Simulation summary

10-cation-layer free-standing (0001) slab of hexagonal wurtzite GaN (P63mc), (2×2) surface cell, 1 N³⁻ per 35 Å² transferred from the negative to the positive polar face by r2SCAN+rVV10 (remark: not checked against measurements) → cation interlayer relaxation Δd_7,8 vs. bulk (counted from the P+ surface) -0.2 %, cation interlayer relaxation Δd_8,9 vs. bulk (counted from the P+ surface) -0.1 %, cation interlayer relaxation Δd_9,10 vs. bulk (counted from the P+ surface) -0.2 %
a free-standing (011) film of 8 cation layers cut from polar orthorhombic (Pca21) Hf0.5Zr0.5O2, polar axis c, Hf and Zr in alternate planes, with 3 H2O taken up on each face and 1 × (H⁺ taken off on the positive face and H⁺ added on the negative face) per 37 Å² cell by r2SCAN+rVV10 (remark: not checked against measurements) → cation interlayer relaxation Δd_7,8 vs. bulk (counted from the P+ surface) -4.0 %